Simulation summary

reaction of H$_3$PO$_4$ with GeH$_2$(OH)(SiH$_3$) in water to give H$_2$O and P(O)(OH)$_2$(OGeH$_2$SiH$_3$), 1 M undissociated species in pure water, implicit solvent only / r2SCAN-D4/SMD//B3LYP-D4 (remark: checked against only a few measurements) / ΔG$_{rxn}$ at 25 °C -10.4 kJ mol⁻¹
reaction of H$_2$O$_2$ with GeH(OH)$_2$(SiH$_3$) in water to give H$_2$O and GeH(OH)$_2$(OSiH$_3$), 1 M undissociated species in pure water, implicit solvent only / r2SCAN-D4/SMD//B3LYP-D4 (remark: checked against only a few measurements) / ΔG$_{rxn}$ at 25 °C -447.9 kJ mol⁻¹
the aqueous reaction CH3C(O)OOH + SiH(GeH3)2(SiH3) → CH3COOH + SiH(GeH3)2(OSiH3), undissociated molecules at 1 mol/L in pure water, no explicit solvent / LC-ωPBE-D3(BJ)/SMD//B3LYP-D4 (remark: checked against only a few measurements) / ΔG$_{rxn}$ at 25 °C -474.6 kJ mol⁻¹
the aqueous reaction HOOCCOOH + Sn(OH)3(OIn(OH)2(H2O)) → Sn(OH)3(OC(O)(C(O)(OH))) + In(OH)3(H2O), undissociated molecules at 1 mol/L in pure water, no explicit solvent / DLPNO-CCSD(T)/CBS//B3LYP-D4 plus ωB97M-V/SMD solvation (remark: checked against only a few measurements) / ΔG$_{rxn}$ at 25 °C 1.2 kJ mol⁻¹
reaction of Si(OH)$_3$(NH$_2$) with H$_2$O in water to give NH$_3$ and Si(OH)$_4$, 1 M undissociated species in pure water, implicit solvent only / PBE0-D3(BJ)/SMD//B3LYP-D4 (remark: checked against only a few measurements) / ΔG$_{rxn}$ at 25 °C -42.2 kJ mol⁻¹
the aqueous reaction HF + Si(OH)2(OSiH3)(CH2NH2) → SiF(OH)2(CH2NH2) + SiH3(OH), undissociated molecules at 1 mol/L in pure water, no explicit solvent / r2SCAN-D4/SMD//B3LYP-D4 (remark: checked against only a few measurements; the continuum hydrates HF too weakly) / ΔG$_{rxn}$ at 25 °C -42.2 kJ mol⁻¹
reaction of Si(OH)$_2$(CH$_3$)(OSiH$_3$) with NH$_2$OH in water to give Si(OH)$_2$(CH$_3$)(ONH$_2$) and SiH$_3$(OH), 1 M undissociated species in pure water, implicit solvent only / ωB97M-V/SMD//B3LYP-D4 (remark: checked against only a few measurements) / ΔG$_{rxn}$ at 25 °C 18.1 kJ mol⁻¹ / reaction energy (electronic, no ZPE or thermal corrections) 21.9 kJ mol⁻¹
reaction of CH$_3$C(O)OOH with Ge(OH)$_3$(GeH$_3$) in water to give CH$_3$COOH and Ge(OH)$_3$(OGeH$_3$), 1 M undissociated species in pure water, implicit solvent only / LC-ωPBE-D3(BJ)/SMD//B3LYP-D4 (remark: checked against only a few measurements) / ΔG$_{rxn}$ at 25 °C -369.4 kJ mol⁻¹
reaction of H$_2$O with GeHF$_2$(SiH$_3$) in water to give H$_2$ and GeF$_2$(OH)(SiH$_3$), 1 M undissociated species in pure water, implicit solvent only / PBE0-D3(BJ)/SMD//B3LYP-D4 (remark: checked against only a few measurements) / ΔG$_{rxn}$ at 25 °C -18.8 kJ mol⁻¹
the aqueous reaction SiHF(GeH3)2 + H2O → SiHF(OH)(GeH3) + GeH4, undissociated molecules at 1 mol/L in pure water, no explicit solvent / ωB97M-V/C-PCM//B3LYP-D4 (remark: checked against only a few measurements) / ΔG$_{rxn}$ at 25 °C -101.8 kJ mol⁻¹
reaction of Si(CH$_3$)(OSiH$_3$)$_3$ with NH$_3$ in water to give Si(CH$_3$)(NH$_2$)(OSiH$_3$)$_2$ and SiH$_3$(OH), 1 M undissociated species in pure water, implicit solvent only / ωB97M-V/SMD//B3LYP-D4 (remark: checked against only a few measurements) / ΔG$_{rxn}$ at 25 °C 54.8 kJ mol⁻¹ / reaction energy (electronic, no ZPE or thermal corrections) 60.3 kJ mol⁻¹
aqueous reaction H2O2 + H14OSi9 (SMILES O[Si]12[SiH2][SiH]3[SiH2][SiH]([SiH2][SiH]1[SiH2]3)[SiH2]2) → H2O + H14O2Si9 (SMILES O[Si]12O[SiH]3[SiH2][SiH]([SiH2][SiH]([SiH2]3)[SiH2]1)[SiH2]2), 1 M undissociated species in pure water, implicit solvent only / r2SCAN-D4/SMD//B3LYP-D4 (remark: checked against only a few measurements) / ΔG$_{rxn}$ at 25 °C -496.3 kJ mol⁻¹
the aqueous reaction Br2 + Ga(OH)2(AsH2)(H2O) → AsH2Br + GaBr(OH)2(H2O), undissociated molecules at 1 mol/L in pure water, no explicit solvent / DLPNO-CCSD(T)/CBS//B3LYP-D4 plus ωB97M-V/SMD solvation (remark: checked against only a few measurements) / ΔG$_{rxn}$ at 25 °C -214.7 kJ mol⁻¹
reaction of Ti(OH)$_3$(NHTi(OH)$_3$) with H$_3$PO$_4$ in water to give Ti(OH)$_3$(OP(O)(OH)$_2$) and Ti(OH)$_3$(NH$_2$), 1 M undissociated species in pure water, implicit solvent only / LC-ωPBE-D3(BJ)/SMD//B3LYP-D4 (remark: checked against only a few measurements) / ΔG$_{rxn}$ at 25 °C -88.7 kJ mol⁻¹
reaction of H$_2$O$_2$ with SiH(SiH$_3$)$_2$(SiH$_2$OH) in water to give H$_2$O and SiH(SiH$_3$)$_2$(OSiH$_2$OH), 1 M undissociated species in pure water, implicit solvent only / ωB97M-V/C-PCM//B3LYP-D4 (remark: checked against only a few measurements) / ΔG$_{rxn}$ at 25 °C -513.3 kJ mol⁻¹
reaction of CH$_3$C(O)OOH with Ge(OH)$_2$(GeH$_3$)$_2$ in water to give CH$_3$COOH and Ge(OH)$_2$(GeH$_3$)(OGeH$_3$), 1 M undissociated species in pure water, implicit solvent only / DLPNO-CCSD(T)/CBS//B3LYP-D4 plus ωB97M-V/SMD solvation (remark: checked against only a few measurements) / ΔG$_{rxn}$ at 25 °C -386.4 kJ mol⁻¹
reaction of H$_2$O with Si(OH)$_2$(SiH$_3$)$_2$ in water to give Si(OH)$_3$(SiH$_3$) and SiH$_4$, 1 M undissociated species in pure water, implicit solvent only / ωB97M-V/C-PCM//B3LYP-D4 (remark: checked against only a few measurements) / ΔG$_{rxn}$ at 25 °C -131.7 kJ mol⁻¹
formation of Zn(OH)(OOH)(H$_2$O)$_2$ and Zn(OH)$_2$(H$_2$O)$_2$ from H$_2$O$_2$ and Zn(OH)(OZn(OH)(H$_2$O)$_2$)(H$_2$O)$_2$ in aqueous solution, 1 M undissociated species in pure water, implicit solvent only / ωB97M-V/SMD//B3LYP-D4 (remark: checked against only a few measurements) / ΔG$_{rxn}$ at 25 °C 54.6 kJ mol⁻¹ / reaction energy (electronic, no ZPE or thermal corrections) 77.5 kJ mol⁻¹
the aqueous reaction H2O + [Si(OH)(BH3)(SiH3)2]⁻ → [Si(OH)2(BH3)(SiH3)]⁻ + SiH4, undissociated molecules at 1 mol/L in pure water, no explicit solvent / LC-ωPBE-D3(BJ)/SMD//B3LYP-D4 (remark: checked against only a few measurements) / ΔG$_{rxn}$ at 25 °C -88.9 kJ mol⁻¹
aqueous reaction CH3C(O)OOH + H14Si9 (SMILES [SiH2]1[SiH]2[SiH2][SiH]3[SiH2][SiH]1[SiH2][SiH]3[SiH2]2) → CH3COOH + H14OSi9 (SMILES O[Si]12[SiH2][SiH]3[SiH2][SiH]([SiH2][SiH]1[SiH2]3)[SiH2]2), 1 M undissociated species in pure water, implicit solvent only / DLPNO-CCSD(T)/CBS//B3LYP-D4 plus ωB97M-V/SMD solvation (remark: checked against only a few measurements) / ΔG$_{rxn}$ at 25 °C -405.0 kJ mol⁻¹
reaction of SiF$_3$(SnH$_3$) with H$_2$O in water to give SiF$_3$(OH) and SnH$_4$, 1 M undissociated species in pure water, implicit solvent only / LC-ωPBE-D3(BJ)/SMD//B3LYP-D4 (remark: checked against only a few measurements) / ΔG$_{rxn}$ at 25 °C -88.4 kJ mol⁻¹
the aqueous reaction CH3C(O)OOH + SiF(GeH3)3 → CH3COOH + SiF(GeH3)2(OGeH3), undissociated molecules at 1 mol/L in pure water, no explicit solvent / ωB97M-V/C-PCM//B3LYP-D4 (remark: checked against only a few measurements) / ΔG$_{rxn}$ at 25 °C -448.0 kJ mol⁻¹
reaction of Si(OH)(NH$_2$)$_2$(NHSiH$_3$) with H$_2$O$_2$ in water to give SiH$_3$(NH$_2$) and Si(OH)(NH$_2$)$_2$(OOH), 1 M undissociated species in pure water, implicit solvent only / DLPNO-CCSD(T)/CBS//B3LYP-D4 plus ωB97M-V/SMD solvation (remark: checked against only a few measurements) / ΔG$_{rxn}$ at 25 °C -20.5 kJ mol⁻¹
reaction of HF with SiH$_2$(OH)(SiH$_3$) in water to give SiH$_2$F(OH) and SiH$_4$, 1 M undissociated species in pure water, implicit solvent only / ωB97M-V/SMD//B3LYP-D4 (remark: checked against only a few measurements; the continuum hydrates HF too weakly) / ΔG$_{rxn}$ at 25 °C -153.3 kJ mol⁻¹ / reaction energy (electronic, no ZPE or thermal corrections) -148.9 kJ mol⁻¹